{"compound": "Sr5N2S2", "space_group": "C2/m", "method": "DFT-PBEsol", "isotropic aggregate V_S [km s⁻¹]": 2.546, "Θ_D (elastic) [K]": 291.6}
{"compound": "orthorhombic Cs2Na4CuAgO4", "space_group": "Cmmm, no. 65", "method": "MACE-MPA-0+D3(BJ) (machine-learned potential)", "isotropic aggregate V_S [km s⁻¹]": 1.240, "Θ_D (elastic) [K]": 159.1}
{"compound": "monoclinic ordered Cd0.25Hg0.25Zn0.5Te0.5Se0.5", "space_group": "Pm, no. 6", "method": "DFT-PBEsol", "isotropic aggregate V_S [km s⁻¹]": 1.671, "Θ_D (elastic) [K]": 183.7}
{"compound": "monoclinic In6N2AsPSb2", "space_group": "Cm, no. 8", "method": "PET-OMAD-S (machine-learned potential)", "isotropic aggregate V_S [km s⁻¹]": 1.679, "Θ_D (elastic) [K]": 193.1}
{"compound": "trigonal ordered Pt2AgSe1.5S1.5", "space_group": "P3m1, no. 156", "method": "DFT (r2SCAN)", "isotropic aggregate V_S [km s⁻¹]": 1.565, "Θ_D (elastic) [K]": 193.7}
{"compound": "monoclinic ordered NbMo0.25W0.75B", "space_group": "Cm, no. 8", "method": "PET-MAD-S 1.6 (machine-learned potential)", "isotropic aggregate V_S [km s⁻¹]": 3.717, "Θ_D (elastic) [K]": 522.3}
{"compound": "rhombohedral Au3TaSeS3", "space_group": "R3m, no. 160", "method": "DFT (r2SCAN)", "isotropic aggregate V_S [km s⁻¹]": 1.564, "Θ_D (elastic) [K]": 174.1}
{"compound": "orthorhombic Nb3AgHg", "space_group": "Fmm2, no. 42", "method": "DFT (r2SCAN)", "isotropic aggregate V_S [km s⁻¹]": 2.243, "Θ_D (elastic) [K]": 284.2}